Simulation summary

hexagonal lanthanum oxide, pair made of a hydrogen interstitial and interstitial oxygen, charge -1, on the O site with 6 La at 2.73 Å by r²SCAN => La Bader charge averaged over 2 atoms located 5.3 Å from the center of the defect 2.06 e
Rh (rhodium) (space group Fm-3m, cubic), lanthanum diffusion via vacancies, on Rh's site, paired with a vacancy of Rh by r²SCAN => Q_B(La, TS) from Bader charge analysis 1.24 e, μ(La) at the transition state 0.0 μB, relaxation volume ΔV_rel at the transition state 10.6 Å^3, minimum La-Rh distance at the transition state 2.64 Å
Ir (space group Fm-3m), La on Ir's site at the top of the slip by 1/6[11-2] on (111) by r²SCAN => Bader charge of La at the site nearest the fault plane 1.29 e, nearest-neighbour distance of La at the site closest to the fault plane 2.757 Å, Q_Bader(La), far from the fault 1.27 e, nearest-neighbor distance of La far from the fault 2.797 Å, relaxation volume at a bulk-like site far from the fault plane 12.5 Å^3
one La interstitial in carbon-doped oxide (SiCOH) with a methyl-to-Si ratio of 1/3, charge +2, mean over cells' lowest sites by r²SCAN (remark: the glass is a bond-switching model) => QTAIM charge of La 2.08 e, total spin moment of the cell 1 μB
extra La atom in amorphous fluorosilicate glass (SiOF) with 7% F, charge +2, mean over cells' lowest sites by r²SCAN (remark: the glass is a bond-switching model) => QTAIM charge of La 1.96 e, total spin moment of the cell 1 μB
La atom inserted into amorphous LaAlO3, charge +2, mean over cells' lowest sites by r²SCAN (remark: a learned potential made the glass; charge or spin leaves the guest in some cells) => QTAIM charge of La 2.07 e, total spin moment of the cell 1 μB
an extra La atom in amorphous SiO2, charge +1, mean over cells' lowest sites by r²SCAN (remark: a learned potential made the glass) => QTAIM charge of La 2.25 e, total spin moment of the cell 0 μB